Relaxed structures from a DFT study of C on Si's site near the interface of SiO2 on the polar faces of 4H-SiC

They can include metastable forms and reference structures, such as a clean host or a free molecule. Learned potentials proposed many of the starting structures, and made any amorphous part.

A periodic cell (C183H16O126Si239, charge -1, net moment 1 μB), relaxed in HSE06:
564
Lattice="10.6704 11.089 0 -11.524 11.089 0 -0.8096 0.6209 25.9901" pbc="T T T"
C 4.096 4.655 0.501
C 3.658 15.7 0.486
C -7.909 7.62 0.625
C 4.558 12.7 0.648
C 1.905 2.38 0.75
C -1.13 3.028 0.654
C 0.996 5.302 0.725
C -4.924 6.851 0.7
C 6.192 6.881 0.719
C 3.176 7.609 0.662
C -2.802 9.035 0.699
C -3.541 12.138 0.742
C -6.565 12.733 0.657
C 0.552 16.396 0.733
C -1.887 6.058 0.783
C 0.204 8.294 0.809
C 8.298 9.055 0.779
C -5.768 9.816 0.786
C 5.329 9.789 0.832
C -8.747 10.564 0.768
C 2.337 10.592 0.793
C -0.647 11.208 0.778
C 10.466 11.187 0.778
C 1.483 13.471 0.766
C -1.491 14.145 0.803
C 6.613 14.949 0.787
C -4.468 14.984 0.794
C -2.331 17.166 0.812
C -0.224 19.381 0.827
C 7.475 11.977 1.071
Si 2.774 5.85 1.194
Si -7.876 14.002 1.226
Si 3.235 13.966 1.219
Si 2.345 16.929 1.155
Si 0.589 3.565 1.327
Si -3.221 7.316 1.331
Si -6.201 8.08 1.33
Si -4.041 10.327 1.275
Si -5.759 16.231 1.299
Si 5.324 16.2 1.29
Si 1.492 19.907 1.347
Si -2.353 4.306 1.354
Si -0.206 6.584 1.432
Si 4.881 8.07 1.36
Si 1.918 8.832 1.351
Si -1.094 9.504 1.377
Si 7.019 10.253 1.447
Si -7.035 11.048 1.368
Si 4.06 11.035 1.38
Si -10.036 11.751 1.391
Si 1.052 11.758 1.404
Si 9.197 12.434 1.419
Si 6.189 13.232 1.383
Si -4.905 13.271 1.363
Si 0.201 14.669 1.391
Si -2.767 15.414 1.402
Si -0.638 17.678 1.448
Si -3.645 18.423 1.379
Si -1.515 20.593 1.419
Si -1.87 12.455 1.506
C 2.76 5.832 3.139
C 2.338 16.925 3.116
C 0.612 3.596 3.223
C -2.349 4.343 3.238
C -3.207 7.312 3.219
C -6.206 8.068 3.214
C 4.884 8.056 3.246
C 1.916 8.806 3.242
C -4.049 10.309 3.193
C -7.045 11.035 3.245
C -4.917 13.239 3.245
C -7.893 13.987 3.157
C 3.21 13.977 3.158
C -5.782 16.201 3.203
C 5.31 16.192 3.192
C 1.495 19.892 3.236
C -0.211 6.566 3.285
C -1.085 9.519 3.26
C 7.026 10.253 3.318
C 4.051 11.029 3.263
C -10.037 11.753 3.266
C 1.052 11.76 3.28
C -1.909 12.475 3.34
C 9.188 12.472 3.297
C 6.17 13.234 3.274
C 0.207 14.697 3.268
C -2.774 15.444 3.273
C -0.642 17.66 3.299
C -3.637 18.402 3.262
C -1.506 20.609 3.29
Si 2.338 4.115 3.806
Si -3.647 5.584 3.837
Si 4.453 6.33 3.838
Si 1.506 7.069 3.85
Si -4.491 8.565 3.827
Si -6.206 14.476 3.842
Si 1.931 15.208 3.816
Si 4.033 17.425 3.817
Si 1.083 18.156 3.848
Si 0.212 1.888 3.904
Si -0.647 4.835 3.873
Si -1.505 7.799 3.88
Si 6.591 8.535 3.901
Si -7.475 9.304 3.865
Si 3.616 9.3 3.88
Si 0.629 10.025 3.884
Si -2.359 10.747 3.898
Si 8.736 10.749 3.917
Si -5.339 11.515 3.863
Si 5.75 11.507 3.902
Si -8.325 12.268 3.855
Si 2.772 12.263 3.864
Si -0.205 12.985 3.928
Si -3.213 13.72 3.894
Si 7.885 13.711 3.882
Si 4.891 14.471 3.852
Si -1.066 15.931 3.897
Si -4.073 16.678 3.866
Si -1.933 18.891 3.908
Si 0.209 21.113 3.891
C 2.34 4.116 5.722
C -3.648 5.588 5.733
C 4.455 6.335 5.739
C 1.498 7.069 5.745
C -4.5 8.56 5.727
C -6.208 14.467 5.742
C 1.926 15.211 5.73
C 4.034 17.429 5.723
C 1.075 18.158 5.745
C 0.204 1.892 5.785
C -0.65 4.842 5.756
C -1.508 7.802 5.762
C 6.59 8.544 5.782
C -7.481 9.3 5.759
C 3.614 9.299 5.773
C 0.627 10.026 5.777
C -2.367 10.751 5.777
C 8.734 10.754 5.795
C -5.347 11.502 5.753
C 5.746 11.502 5.784
C -8.332 12.258 5.757
C 2.765 12.259 5.766
C -0.22 12.986 5.799
C -3.222 13.718 5.772
C 7.879 13.714 5.767
C 4.891 14.468 5.751
C -1.074 15.937 5.774
C -4.076 16.679 5.756
C -1.934 18.894 5.786
C 0.205 21.115 5.782
Si 0.641 3.621 6.373
Si -2.364 4.354 6.365
Si 2.762 5.835 6.378
Si -0.212 6.571 6.361
Si -3.227 7.32 6.353
Si -6.205 8.062 6.366
Si 4.883 8.056 6.391
Si -9.181 8.794 6.391
Si 1.912 8.793 6.39
Si -1.082 9.526 6.393
Si -4.077 10.272 6.39
Si 7.021 10.27 6.411
Si -7.054 11.023 6.388
Si 4.041 11.022 6.404
Si -10.037 11.756 6.401
Si 1.062 11.754 6.403
Si -1.94 12.481 6.382
Si 9.159 12.482 6.39
Si -4.935 13.224 6.373
Si 6.166 13.225 6.384
Si -7.909 13.978 6.381
Si 3.194 13.979 6.39
Si 0.222 14.717 6.379
Si -2.79 15.446 6.375
Si -5.791 16.195 6.365
Si 5.31 16.197 6.357
Si 2.344 16.929 6.379
Si -0.635 17.665 6.375
Si -3.653 18.406 6.384
Si -1.506 20.619 6.409
C -2.366 4.354 8.245
C -0.212 6.577 8.237
C -3.236 7.328 8.229
C -2.79 15.445 8.25
C -5.797 16.198 8.245
C 5.303 16.2 8.241
C -0.634 17.67 8.249
C 0.644 3.624 8.252
C 2.758 5.836 8.275
C -6.209 8.061 8.262
C 4.885 8.06 8.28
C -9.187 8.794 8.281
C 1.908 8.793 8.278
C -1.086 9.53 8.274
C -4.084 10.276 8.279
C 7.017 10.277 8.3
C -7.062 11.018 8.284
C 4.037 11.019 8.296
C -10.044 11.758 8.291
C 1.056 11.757 8.289
C -1.947 12.478 8.25
C 9.152 12.478 8.261
C -4.944 13.213 8.254
C 6.158 13.215 8.266
C -7.911 13.972 8.28
C 3.192 13.973 8.286
C 0.222 14.718 8.255
C 2.337 16.929 8.277
C -3.657 18.417 8.253
C -1.511 20.623 8.291
Si -1.057 3.103 8.849
Si -1.935 6.111 8.819
Si -1.481 14.193 8.841
Si -4.531 14.943 8.832
Si 6.566 14.945 8.839
Si -2.356 17.202 8.83
Si 1.052 5.341 8.905
Si -4.933 6.828 8.887
Si -7.906 7.564 8.917
Si 3.187 7.559 8.917
Si 0.198 8.296 8.893
Si -2.803 9.041 8.893
Si -5.789 9.78 8.92
Si 5.309 9.782 8.934
Si -8.765 10.521 8.915
Si 2.335 10.519 8.917
Si -11.761 11.265 8.913
Si -0.664 11.263 8.896
Si -3.652 12.003 8.906
Si 7.449 12.005 8.925
Si -6.642 12.738 8.936
Si 4.459 12.739 8.947
Si -9.614 13.488 8.922
Si 1.487 13.491 8.918
Si -7.491 15.693 8.916
Si 3.61 15.696 8.918
Si 0.631 16.437 8.91
Si -5.359 17.916 8.896
Si -0.227 19.389 8.907
Si -3.226 20.134 8.917
C -1.049 3.091 10.708
C -1.939 6.117 10.666
C -1.474 14.181 10.697
C -4.544 14.933 10.679
C 6.552 14.934 10.689
C -2.361 17.21 10.675
C 1.048 5.339 10.812
C -4.937 6.827 10.785
C -7.907 7.567 10.823
C 3.19 7.561 10.817
C 0.191 8.291 10.78
C -2.811 9.04 10.783
C -5.794 9.779 10.825
C 5.306 9.783 10.836
C -8.773 10.523 10.803
C 2.33 10.522 10.802
C -11.769 11.273 10.803
C -0.673 11.271 10.779
C -3.654 12.006 10.81
C 7.447 12.011 10.835
C -9.62 13.496 10.826
C 1.48 13.503 10.815
C -7.49 15.693 10.82
C 3.61 15.699 10.823
C 0.625 16.437 10.816
C -5.36 17.916 10.787
C -0.237 19.385 10.795
C -3.235 20.136 10.811
C -6.648 12.735 10.863
C 4.451 12.738 10.875
Si -2.369 4.352 11.094
Si -2.795 15.442 11.084
Si -5.33 5.09 11.396
Si -0.262 6.558 11.389
Si -3.22 7.295 11.382
Si -9.205 8.799 11.422
Si 1.895 8.795 11.41
Si -1.093 9.538 11.372
Si -4.084 10.276 11.432
Si -10.057 11.763 11.41
Si 1.042 11.767 11.381
Si -1.947 12.51 11.431
Si -4.923 13.249 11.443
Si 0.174 14.716 11.439
Si -5.756 16.178 11.385
Si -0.688 17.652 11.402
Si -3.645 18.386 11.393
Si -1.517 20.631 11.406
Si -1.515 1.424 11.462
Si 0.598 3.619 11.453
Si 2.76 5.839 11.451
Si -6.202 8.055 11.472
Si 4.896 8.056 11.465
Si 7.011 10.284 11.461
Si -7.081 10.995 11.483
Si 4.022 10.999 11.497
Si 6.174 13.251 11.465
Si -7.927 13.985 11.499
Si 3.169 13.992 11.499
Si 2.337 16.933 11.459
C -2.366 4.335 12.816
C -2.794 15.427 12.806
C -1.097 9.553 13.231
C 1.037 11.775 13.225
C -5.286 5.077 13.277
C -0.292 6.529 13.286
C -3.204 7.265 13.275
C 1.873 8.794 13.279
C -4.087 10.277 13.32
C -10.057 11.766 13.265
C -5.714 16.166 13.26
C -0.723 17.624 13.304
C -3.632 18.356 13.285
C 1.441 19.885 13.295
C -1.52 20.646 13.274
C -1.524 1.45 13.434
C 0.555 3.623 13.397
C 2.777 5.855 13.354
C -6.188 8.049 13.419
C 4.908 8.05 13.396
C 7.001 10.287 13.352
C -7.087 10.976 13.407
C 4.015 10.984 13.429
C -1.961 12.537 13.39
C -4.91 13.262 13.371
C 6.186 13.265 13.397
C 0.127 14.726 13.376
C 2.354 16.949 13.366
C -7.947 14.004 13.46
C 3.143 14.014 13.456
Si -0.909 4.79 13.84
Si -3.466 5.433 13.794
Si -1.509 7.813 13.83
Si 0.601 10.049 13.825
Si -1.339 15.881 13.833
Si -3.895 16.522 13.785
Si -2.748 2.88 13.881
Si 4.549 6.294 13.918
Si 1.412 7.072 13.886
Si -10.492 10.047 13.887
Si -2.375 10.77 13.912
Si 8.716 10.773 13.947
Si -0.229 12.976 13.925
Si -3.177 13.966 13.857
Si 0.986 18.161 13.898
Si -1.944 18.905 13.863
Si 0.213 1.874 14
Si 2.236 4.189 14.028
Si -6.542 6.289 13.95
Si -4.441 8.523 13.955
Si 6.647 8.524 13.959
Si -7.556 9.212 14.045
Si 3.548 9.211 14.039
Si -5.363 11.517 13.964
Si 5.731 11.531 14.035
Si -8.376 12.231 13.97
Si 2.714 12.241 13.951
Si -6.179 14.5 13.953
Si 4.909 14.499 13.97
Si 1.803 15.288 14.039
C -2.381 4.404 15.134
C -2.808 15.486 15.121
H 1.245 7.146 15.333
H 0.823 18.239 15.343
O 0.61 10.239 15.447
O 4.801 6.151 15.542
O -1.564 7.944 15.458
O -10.452 10.218 15.53
O -2.37 10.505 15.543
O -2.022 19.035 15.493
O 0.416 1.673 15.649
O 1.971 4.459 15.639
O -6.287 6.133 15.578
O -4.113 8.558 15.582
O 6.952 8.55 15.586
O 3.355 8.912 15.647
O 8.709 10.502 15.572
O -5.468 11.543 15.581
O -8.593 12.103 15.599
O 2.46 12.141 15.571
O -0.074 12.794 15.572
O -5.993 14.713 15.579
O 5.051 14.689 15.6
O 1.523 15.589 15.648
O -7.809 8.939 15.661
O 5.632 11.611 15.659
Si -2.616 8.996 16.116
Si 1.001 11.669 16.125
Si -3.089 20.087 16.144
H -2.394 4.435 16.22
Si -10.035 11.644 16.216
H -2.823 15.525 16.206
Si -6.342 15.992 16.51
Si 4.724 15.954 16.556
O 2.477 6.712 17.034
Si 2.401 5.115 17.063
Si -8.085 8.262 17.13
Si 2.958 8.263 17.105
Si -5.336 11.861 17.147
H -1.174 12.947 17.068
Si 1.925 16.225 17.098
O 1.977 17.845 17.099
Si 5.735 11.808 17.268
O -4.13 12.914 17.33
O -7.655 15.607 17.366
O 3.394 15.649 17.407
O 6.997 12.784 17.544
O -4.876 5.132 17.729
O -2.371 8.915 17.683
O 0.961 11.529 17.697
O -6.681 12.558 17.739
O -5.286 16.381 17.66
O -2.872 20.039 17.713
O -6.632 8.228 17.82
O 1.686 9.009 17.758
O -9.946 11.515 17.826
O 5.989 10.346 17.904
O -5.066 10.429 17.868
O 4.429 12.487 17.933
O -1.563 12.74 17.924
H -0.459 1.858 18.032
O 4.274 8.332 18.022
O -9.104 9.113 18.068
O 1.502 4.599 18.303
O 1.025 15.68 18.322
O -1.195 1.359 18.38
Si -2.971 13.328 18.38
O -2.879 14.949 18.528
O -2.367 3.72 18.634
Si -5.563 9.095 18.648
O -2.243 6.454 18.739
Si 1.314 10.288 18.692
Si 8.076 13.191 18.663
Si 5.426 9.135 18.834
O -2.655 17.65 18.817
Si -2.756 7.981 18.942
O -4.365 8.09 19.036
Si -9.692 10.342 18.956
Si -3.271 19.146 18.995
O 6.644 8.075 19.09
Si -7.004 13.321 19.136
O -8.562 13.716 19.286
O 2.477 13.672 19.293
Si 5.379 15.989 19.329
Si -5.705 16.146 19.251
Si 4.02 13.159 19.371
O -6.071 14.583 19.405
O 2.608 10.655 19.498
Si -2.905 16.219 19.54
Si -2.455 5.06 19.551
O -0.005 10.041 19.586
O 4.958 14.463 19.579
Si 1.4 14.791 19.646
Si 1.899 3.775 19.651
H -6.782 17.024 19.69
O -0.426 21.189 19.713
O -3.387 12.616 19.77
H 4.352 16.937 19.756
O -6.261 9.582 20.006
O 7.545 12.652 20.109
O 0.531 3.107 20.199
O -3.935 5.15 20.189
O 4.906 9.671 20.232
O -8.624 10.671 20.155
O 0.017 14.139 20.183
O -4.389 16.345 20.171
O -2.088 8.602 20.258
O -6.604 12.269 20.283
O -2.612 19.836 20.289
O 4.258 12.174 20.604
O -1.332 4.929 20.702
Si -7.078 10.786 20.675
O -1.819 15.973 20.702
O 2.483 4.741 20.839
Si -1.037 9.722 20.768
Si 3.656 10.625 20.783
O 1.957 15.748 20.864
Si -1.519 20.864 20.87
Si -0.474 3.71 21.333
O -1.897 11.002 21.262
Si -2.88 12.283 21.258
Si -0.995 14.716 21.31
O 9.194 11.059 21.465
Si 8.233 12.377 21.544
O -1.462 2.553 21.831
O 1.136 6.8 21.751
O -2.027 13.57 21.758
O 0.633 17.789 21.807
O -0.243 9.099 22.024
O 3.027 10.179 22.099
O -0.713 20.107 22.062
Si 1.743 5.356 22.153
O -6.614 10.712 22.228
O -4.204 12.038 22.177
Si 1.214 16.318 22.185
O 0.503 4.332 22.484
O -0.049 15.319 22.501
Si 0.264 7.759 22.721
O 7.014 12.266 22.653
Si -0.246 18.747 22.77
Si -5.478 11.538 23.055
O -1.053 6.918 23.196
O -1.569 17.909 23.232
O 2.658 5.568 23.47
O 2.138 16.493 23.509
O 5.062 12.566 23.827
C 6.433 12.481 23.895
O -6.269 12.678 23.851
O -2.006 4.539 23.951
O 1.142 8.027 24.05
O 0.726 19.053 24.041
O -2.703 15.568 24.138
O 3.862 14.754 24.23
O -5.992 5.995 24.303
O 3.899 8.108 24.303
O -7.145 8.176 24.27
O -4.395 8.255 24.306
O 6.495 8.674 24.31
O -4.902 10.655 24.268
O -11.016 11.263 24.332
O 2.39 12.649 24.344
O -1.739 13.142 24.345
O -7.323 14.843 24.258
O -6.317 17.155 24.34
O -1.318 1.962 24.355
Si -1.385 5.967 24.438
O -8.648 10.135 24.359
O -2.341 10.4 24.359
O 0.077 11.328 24.356
O -8.849 12.706 24.383
O -2.661 21.364 24.39
O 6.9 13.681 24.474
Si -1.973 17 24.494
O 2.495 10.14 24.575
Si 3.316 16.207 24.588
Si -7.741 16.339 24.596
O 6.671 11.395 24.729
Si 3.849 13.243 24.73
Si -2.261 3.195 24.816
Si -5.759 7.513 24.822
Si 5.337 7.622 24.844
Si -8.634 8.572 24.767
Si 2.451 8.577 24.799
Si -3.749 9.692 24.832
Si -7.4 13.339 24.764
Si 7.362 9.921 24.934
Si -9.528 11.344 24.919
Si 1.584 11.373 24.926
Si 9.719 11.583 24.921
Si -1.407 11.651 24.902
Si -2.711 14.221 25.071
O -0.003 5.752 25.287
O -2.505 6.727 25.341
O -0.566 16.81 25.317
O -4.057 13.239 25.359
O -3.055 17.874 25.354
H 1.03 2.982 25.645
H -0.616 8.875 25.705
H 4.541 10.445 25.728
H -6.607 10.451 25.684
H 0.582 14.089 25.662
H 5.822 15.531 25.684
H -5.244 15.597 25.69
H -1.075 19.964 25.723
